single F-for-O substitution in a low-density model of amorphous InGaZnO4 at 5.24 g/cm³ by HISS (remark: a learned potential made the glass; not checked against measurements; some of its traps are shallow in r2SCAN, and may ionise in a larger cell) -> spread (1σ) of the +1/-1 defect transition level over sites 0.20 eV
hydrogenated amorphous silicon carbonitride (SiCN:H) with 39% H (modelled as Si36N22C28H54), reaction Si-N + HBr → Si-Br + H-N of one molecule with one Si-N bond, at one 1.76 Å bond picked for a low transition state, with the attacked Si bonded to 1 H, 1 N and 2 C, and the leaving N to 3 Si at angles of 112° and 128° to the bond by PBE0-D3(BJ) on r2SCAN+rVV10 geometries (remark: barely checked against measurements; the glass is a bond-switching model; probably about 0.2 eV too low, to judge by coupled cluster on molecules; a higher saddle may lie on the way) -> E(TS) − E(free molecule) − E(empty glass) 0.05 eV
single Fe atom on Se-deficient freestanding monolayer InSe, one Se atom removed from the top surface, TS for passing through the sheet by r2SCAN+rVV10 -> h above the central plane of the sheet -1.47 angstrom, net Bader charge of Fe 0.48 e, Hirshfeld spin moment of Fe 2.67 μB, total magnetization 2 μB, r_min(Fe–Se) 2.46 angstrom, r_min(Fe–In) 2.56 angstrom
gaseous ZrH(NHMe)3, name: hydridotris(methylamido)zirconium by ωB97M-V without VV10//ωB97X-D3(BJ) (remark: not checked against measurements) -> isotropic static electronic polarizability 16.8 Å3
Si dangling bond with three Si back-bonds in the near-interface region of Si(001) covered by HfSiO4, 0.6 Å into the Si from interface 1, the upper (001) face of Si against HfSiO4, total charge 0, reaction: Si• + H2O → Si-OH + H by LC-ωPBE (remark: one path at one site in one model; the released atom ends up bonded, not free; an end point may not be fully relaxed; the path dips below its start; the path dips below its end; the reactants have a lower arrangement; the products have a lower arrangement; not checked against measurements) -> energy of the final state relative to the initial state 0.25 eV
isolated Ti adatom on 2 ML of pseudomorphic Ti on Ta(110) by RPBE (remark: the same calculation in r2SCAN+rVV10 missed its lab check on metal adatoms; the added element's arrangement is assumed) -> adatom adsorption energy E_ads (gas-phase atom as zero, negative if bound) -3.875 eV
nonpolar o-phase (Pbcn) Hf0.5Zr0.5O2 (011) film with 12 layers of metal ions and vacuum on both sides, 4.9 x 5.7 x 5.2 Å reference cell for hkl, interleaved Hf and Zr planes, uncovered surfaces by r2SCAN+rVV10 (remark: not checked against measurements) -> effective coordination number (ECoN) of cation layer 1 from the higher-vacuum-level surface 4.5, effective coordination number (ECoN) of cation layer 2 from the higher-vacuum-level surface 5.6, effective coordination number (ECoN) of cation layer 3 from the higher-vacuum-level surface 5.9, effective coordination number (ECoN) of cation layer 4 from the higher-vacuum-level surface 5.8, effective coordination number (ECoN) of cation layer 5 from the higher-vacuum-level surface 5.8, effective coordination number (ECoN) of cation layer 6 from the higher-vacuum-level surface 5.8
tetragonal (P42/nmc) phase of ZrO2 doped with Mg on 6.25% of cation sites, with 3.12% of the O sites vacant for charge compensation, coherent with the (111) plane of the polar phase at +2% biaxial strain, in its own most stable orientation, one SQS supercell (Zr30Mg2O62) by r2SCAN+rVV10 (remark: not checked against measurements; the tetragonal cell is distorted, and is tetragonal only on average) -> shortest axis of the pseudocubic unit cell 5.112 angstrom, intermediate pseudocubic lattice parameter 5.117 angstrom, longest cell edge in the pseudocubic setting 5.210 angstrom
amorphous Al2O3 with 7.2 OH per nm², O atom (in CH3O3S; bonded to S, and to Al of the surface) of reacted MeSO3H (split into CH3O3S (on Al) and H (on O)), coverage 0.90 per nm² by r2SCAN ΔSCF on r2SCAN+rVV10 geometries (remark: not checked against measurements; one small patch, and a learned potential made the glass; the surface is metastable, as it has a lower form; other products may be lower) -> shift in oxygen 1s binding energy from that of oxygen bonded to sulfur in methanesulfonic acid vapor -0.73 eV, initial-state part of the O 1s shift (relative to O bonded to S in gaseous MeSO3H) 0.38 eV, final-state (screening) part of the O 1s shift (relative to O bonded to S in gaseous MeSO3H) -1.11 eV
shorted FeCAP made of (001)-oriented Pca21 Hf0.5Zr0.5O2 and (100)-oriented, oxygen-terminated RuO2 electrodes, 8 cation planes thick, ordered alloy, rutile RuO2 strained to fit the film, abrupt single-domain model, polarization counted from cubic fluorite, polarized from bottom to top, with one O moved from the film's outermost layer into the electrode at the bottom interface, one per 79 Å², neutral cell by LDA on r2SCAN+rVV10 geometries (remark: not checked against measurements; includes a change in the film far from the defect; an unfinished lab check has two electrodes in the wrong order; the film became distorted at an interface) -> energy change on moving that oxygen atom into the electrode 3.90 eV
normal-density amorphous SiO2 generated by bond switching, reaction Si-O + HF → Si-F + H-O of one molecule with one Si-O bond, for one representative 1.62 Å Si–O bond, attacked Si coordinated by 4 O, leaving O by 2 Si, Si–O–Si angle 157° by PBE0-D3(BJ) on r2SCAN+rVV10 geometries (remark: barely checked against measurements; the glass is a bond-switching model; probably about 0.2 eV too low, to judge by coupled cluster on molecules) -> E(TS) − E(free molecule) − E(empty glass) 1.37 eV, energy barrier relative to the most stable pre-reaction complex at the bond 1.60 eV
aqueous [Co(C2H7NO)(OH)(H2O)3]⁺, octahedral, quartet, ligand bound by 1 alcohol OH and 1 amine N, protonated at coordinated alcohol O; ligand, in any protonation state: ethanolamine by B3LYP-D4/C-PCM with no outer waters -> Co–N(amine) bond length 2.146 angstrom, bond length from Co to the ligand's alcohol OH 2.211 Å, Co–OH bond length 1.955 angstrom, shortest Co–Ow bond distance 2.194 angstrom, longest Co–O(H2O) bond 2.211 angstrom
the reaction CCH2CHC* + O* → CCHCHC* + OH* on Ir(111) by harmonic transition-state theory on optB88-vdW//rev-vdW-DF2 (remark: the same calculation in rev-vdW-DF2 missed its lab check on barriers) -> log₁₀(k1/s⁻¹), forward step, per site with θ = 1 for each adsorbed reactant, T = 200 °C -1.2, log₁₀(k1/s⁻¹), forward step, per site with θ = 1 for each adsorbed reactant, T = 300 °C 1.4, log₁₀(k1/s⁻¹), forward step, per site with θ = 1 for each adsorbed reactant, T = 400 °C 3.2, common logarithm of the rate constant of the back reaction in s⁻¹ per site, at 300 °C and unit coverages 2.5
Pca2₁ Hf0.5Zr0.5O2, (001) film with εxx = εyy = 0% in the film plane, one quasirandom Hf16Zr16O64 supercell, monodomain, index 1 for the long axis, index 3 for the polarization direction relative to fluorite by DFT (PBEsol) (remark: not checked against measurements) -> piezoelectric tensor element e33 -1.44 C m⁻², piezoelectric tensor element e31 -1.54 C m⁻², piezoelectric tensor element e32 -1.58 C m⁻², piezoelectric tensor element e15 -0.24 C m⁻², piezoelectric tensor element e24 0.73 C m⁻²
isolated slab with 5 metal-atom layers built from bulk P42/nmc ZrO2 in the (101) orientation, Miller indices referred to a 3.6 × 3.6 × 5.2 Å cell, under -1.5% biaxial strain, clean surfaces by LDA on r2SCAN+rVV10 geometries (remark: not checked against measurements) -> E_surf (mean of both faces, relative to the equally strained crystal) 1.28 J/m2, energy above the unstrained bulk P21/c phase 405.9 meV per cation, parent-crystal energy at the film's strain, referenced to the bulk monoclinic P21/c phase at zero strain 52.5 meV per cation, absolute difference in E_vac between the top and bottom surfaces 0.00 eV
InP:Se (F-43m, N_Se = 7.3×10²⁰ cm⁻³, 3.7% of P sites), regular array of uncharged dopant atoms, r2SCAN+rVV10-optimized cell of the undoped host, spin-orbit effects omitted by LAK on r2SCAN geometries (remark: the same calculation in HSE06 missed its lab check) -> calculated doped-minus-undoped band gap difference using the host-like band edges -0.044 eV
chlorinated rutile TiO2(110), with 2.6 terminal Cl and 2.6 bridging Cl per nm² by HSE06 ΔSCF on r2SCAN+rVV10 geometries (remark: its lab check passed, but had no case like this; the substrate's Ti line converged slowly; its calibration, in a metal, may not carry over) -> BE(Ti 2p3/2) relative to E_vac for interior atoms ~6 Å beneath the surface (single-line experimental calibration) 464.74 eV
amorphous In-Zn-O with In:Zn = 1:3, Zn atom (neighbours O at 1.89, 1.90, 2.11 and 2.26 Å; nearest metal Zn at 2.85 Å; 3.63 Å from the defect) at interstitial H (charge +1; as a hydroxyl; nearest metals Zn at 2.1 Å, Zn at 2.4 Å, In at 2.6 Å, In at 2.7 Å and Zn at 2.7 Å) by r2SCAN ΔSCF (remark: not checked against measurements; a learned potential made the glass; includes a lasting rearrangement of the glass; without the cell's charged background, about 0.2 eV higher per unit of positive charge) -> Zn 2p core-level binding energy shift relative to the Zn average in the defect-free film 0.63 eV
2H-WS2, nearest-neighbor N_S–H_i pair, 2H polytype, at the measured lattice, charge 0, atom: S with 3 W at 2.40 to 2.42 Å, 3.1 Å from the defect by DFT (r2SCAN) -> QTAIM atomic charge of S in the ground state -0.70 e, change in S Bader charge relative to the perfect crystal -0.01 e
clean (001) surface of C54-TiSi2, HfCl4 adsorbed on a full inhibitor layer of butylphosphonic acid (bound by BuPO3H2 → PC4H10O3* + H*; 3.8 per nm²), less one molecule per cell,, surface cell area 1.57 nm² by r2SCAN+rVV10 (remark: the slab has a lower form) -> closest approach of the molecule's Cl to any surface Ti atom 2.47 angstrom, minimum interatomic distance between Hf of the adsorbed molecule and O of the inhibitor layer 2.17 angstrom, precursor Hf height relative to the top of the undisturbed layer (highest heavy atom) -4.0 angstrom, sum of the Bader net atomic charges over the adsorbed molecule -0.13 e
gas-phase dissociative electron attachment e⁻ + SnMeI → SnMe⁻ + I by PBE0-D3(BJ)//ωB97X-D3(BJ) (remark: not checked against measurements) -> thermodynamic threshold energy at 0 K 1.92 eV
gas-phase fragmentation of SiH3(NSi2H6) into separated NSi2H6⁺ (isomerized) and SiH3⁻ ions by inelastic electron scattering by ωB97M-V//ωB97X-D3(BJ) (remark: not checked against measurements) -> thermodynamic threshold energy at 0 K 8.97 eV
single nitrogen vacancy near the interface of fully strained Al0.25Ga0.75N on (0001)-oriented GaN, 6.0-Å depth in Al0.25Ga0.75N relative to interface 1, where Al0.25Ga0.75N meets the (0001) Ga-face of GaN, 1 bonds to Al and 3 to Ga by hybrid DFT (HSE06) (remark: one site in one model) -> total spin moment in charge state +3 0.00 μB, shortest Ga···Ga separation across the vacancy, charge state +3 3.85 angstrom
amorphous Si3N4 with 4.3 NH2 and 4.3 NH per nm², reaction N-H* + Ru(tmm)(CO)3 → N-Ru(CO)3(tmm·H)* (Ru(tmm)(CO)3 = tricarbonyl(trimethylenemethane)ruthenium) at a full inhibitor layer of dichlorodimethylsilane (bound by SiMe2Cl2 + H* → SiC2H6Cl* + HCl; 2.6 per nm²), less one molecule per cell,, 1.16 nm² cell, gas at 10 Pa by transition-state theory on optB88-vdW//r2SCAN+rVV10 (remark: not checked against measurements; from a constrained structure, not a true saddle; its edge-sharing tetrahedra may be unusually reactive; one patch of a glass that a learned potential made; the product can fall back, so it assumes a further step that takes 1 s; the slab has a lower form; the true top may be higher; with estimated vibrations) -> base-10 logarithm of the per-site net rate in s⁻¹ at 150 °C, assuming no competing reactions -11.9, base-10 logarithm of the per-site net rate in s⁻¹ at 250 °C, assuming no competing reactions -12.2, base-10 logarithm of the per-site net rate in s⁻¹ at 350 °C, assuming no competing reactions -12.4
pristine RuAl(110), Cl atom (bonded to W; one of 3 alike) of intact adsorbed WCl6, adsorbate coverage of 1.00 per nm² by r2SCAN on r2SCAN+rVV10 geometries (remark: at best metastable, as a reacted form is lower) -> atoms-in-molecules (AIM) charge on Cl in the ground state -0.46 e
clean monoclinic HfO2(001) surface, Cl atom (bonded to 2 Hf of the surface) of reacted SiMe3Cl (split into C3H9Si (on O) and Cl (on Hf)), adsorbate coverage of 0.95 per nm² by HSE06 ΔSCF on r2SCAN+rVV10 geometries (remark: not checked against measurements; the surface is metastable, as it has a lower form; other products may be lower) -> Cl 2p3/2 binding energy shift relative to Cl bonded to Si in gas-phase trimethylchlorosilane -0.94 eV
ThSi2-type YSi2 (I41/amd), r2SCAN structure by r2SCAN with spin–orbit coupling + Boltzmann transport with a constant mean free path (remark: the same calculation in r2SCAN missed its lab check) -> ordinary RH (B ∥ a, B → 0, 295 K) -0.840 ×10⁻¹⁰ m³/C, low-field ordinary RH (295 K, H ∥ c) -4.63 ×10⁻¹⁰ m³/C, ordinary RH at 295 K (low-field limit, directional average, negative if electron-like) -2.10 ×10⁻¹⁰ m³/C
cubic W (Im-3m, cubic), (5 4 -1) surface plane, unreconstructed (110) vicinal by RPBE on rescaled PBEsol geometries (remark: not checked against measurements) -> E_surf 3.27 J/m2
bare TiN(100), C atom (bonded to H and 2 C; one of 3 alike) of intact adsorbed Pt(MeCp)Me3, coverage 0.86 per nm² by PBEsol ΔSCF on r2SCAN+rVV10 geometries (remark: its lab check passed, but had no case like this; partly dissociated, with a bond stretched by over 18%) -> EB(C 1s) (EF = 0, calibrated to one experimental line) 284.47 eV
Si, nearest-neighbor Au_Si–In_Si pair, net magnetization 1 μB (q = -1), 0 μB (q = -2) by hybrid DFT (HSE06) -> (−/2−) CTL above the VBM 1.09 eV, (−/2−) CTL below the CBM 0.05 eV
Ge(100)-2×1 surface saturated with H–Ge–Ge–OH dimers, all oriented the same way within a row, C atom (in C3H9Si; bonded to 3 H and Si; one of 3 alike) of the adsorbed product of the step O-H* + SiMe3(NMe2) → O-SiMe3* + HNMe2, adsorbate coverage of 0.78 per nm² by HSE06 ΔSCF on r2SCAN+rVV10 geometries (remark: its lab check passed, but had no case like this; the product may have lower forms) -> EB(C 1s) (adsorbate-free surface E_vac = 0, calibrated to one experimental line) 288.55 eV
pair of neutral Al and Sn atoms in vacuum, lowest-energy state found, zero impact parameter, as a function of c.m. collision energy by scalar-relativistic r2SCAN (remark: not checked against measurements) -> closest-approach distance at 1000 eV 0.536 angstrom